First-principles data

compound; space group; method; rms electron velocity at the Fermi level [10⁵ m/s]; maximum-to-minimum plasma frequency ratio
LiNiRuGe; P42/mmc; r²SCAN; 5.83; 1.40